First-principles data

1. HfO2 [Pca21], La-on-Hf substitution (La_Hf), charge +1, spin 1, about C1 symmetry, nucleus: O with 1 O at 2.08 Å, 2 Hf at 2.10 to 2.11 Å and 1 La at 2.31 Å, 5.23 Å from the atom with the most spin: HSE (remark: a lower, rearranged state exists; the defect's images may have set the spin's place; the electron may be partly the host's own) ¹⁷O A_iso -28.9 MHz, anisotropic part b of the ¹⁷O hyperfine interaction (A∥ = a_iso + 2b) -44.0 MHz, ¹⁷O NQCC -9.10 MHz, electric field gradient asymmetry parameter 0.38, spin density integrated over the atom's Voronoi cell 0.534 electrons, Ns↑ − Ns↓ in the atom's PAW sphere 0.011 electrons
2. α-Al2O3 [R-3c], Ga on Al's site next to Ga on Al's site, charge -1, spin 1/2, about C1 symmetry, nucleus: O with 2 Al at 1.80 to 1.89 Å and 1 Ga at 1.86 Å, 2.29 Å from the atom with the most spin: r²SCAN on HSE06 geometries (remark: this charge is never the stable one; in a test radical the isotropic part was over 25% off the all-electron value) ¹⁷O A_iso -74.2 MHz, anisotropic part b of the ¹⁷O hyperfine interaction (A∥ = a_iso + 2b) -5.97 MHz
3. monoclinic ZrO2 [P21/c], Ca on Zr's site next to N on O's site, charge +2, spin 1/2, on the O site with 3 Zr at a mean 2.09 Å, about C1 symmetry, nucleus: O with 1 N at 1.33 Å, 2 Zr at 2.22 to 2.49 Å and 1 Ca at 2.30 Å, 1.33 Å from the atom with the most spin: DD-PBE0 on HSE06 geometries ¹⁷O A_iso -17.1 MHz, anisotropic part b of the ¹⁷O hyperfine interaction (A∥ = a_iso + 2b) -32.8 MHz, ¹⁷O NQCC -11.7 MHz, spin density integrated over the atom's Voronoi cell 0.178 electrons
4. beta-Ga2O3 [C2/m], Hf–Li defect pair (Hf_Ga–Li_Ga), charge 0, spin 1/2, on the Ga site with 6 O at a mean 2.00 Å and the Ga site with 6 O at a mean 2.00 Å, about C1 symmetry, nucleus: O with 2 Ga at 1.80 to 1.81 Å and 1 Li at 1.98 Å, 2.91 Å from the atom with the most spin: r²SCAN on HSE06 geometries (remark: in a test radical the isotropic part was over 25% off the all-electron value) ¹⁷O A_iso -13.6 MHz, anisotropic part b of the ¹⁷O hyperfine interaction (A∥ = a_iso + 2b) -12.3 MHz
5. α-quartz GeO2 [P3121], N on O's site next to Y on Ge's site, charge 0, spin 1, about C1 symmetry, nucleus: O with 1 Ge at 1.70 Å and 1 Y at 2.08 Å, 2.91 Å from the atom with the most spin: DD-PBE0 on HSE06 geometries ¹⁷O A_iso -4.05 MHz, anisotropic part b of the ¹⁷O hyperfine interaction (A∥ = a_iso + 2b) -1.73 MHz, ¹⁷O NQCC -6.10 MHz, spin density integrated over the atom's Voronoi cell 0.018 electrons
6. α-quartz SiO2 [P3221], Zr–Cu defect pair (Zr_Si–Cu_i), charge +2, spin 1/2, about C1 symmetry, nucleus: O with 2 Si at 1.64 to 1.66 Å and 1 Cu at 2.28 Å, 2.28 Å from the atom with the most spin: r²SCAN on HSE06 geometries (remark: in a test radical the isotropic part was over 25% off the all-electron value) ¹⁷O A_iso -18.3 MHz, anisotropic part b of the ¹⁷O hyperfine interaction (A∥ = a_iso + 2b) -6.55 MHz
7. MgO [Fm-3m], Li on Mg's site next to N on O's site, charge +1, spin 1/2, about C1 symmetry, nucleus: O with 5 Mg at 2.02 to 2.07 Å and 1 Li at 2.30 Å, 2.73 Å from the atom with the most spin: PBEsol on HSE06 geometries (remark: this charge is never the stable one) ¹⁷O A_iso -2.80 MHz, anisotropic part b of the ¹⁷O hyperfine interaction (A∥ = a_iso + 2b) -6.13 MHz, ¹⁷O NQCC 1.05 MHz, spin density integrated over the atom's Voronoi cell 0.037 electrons